Computed values

With PBEsol, we obtain for BiSbTe₃ (Immm, #71) a DOS within ~0.2 eV of EF of 0.632 states/eV per atom.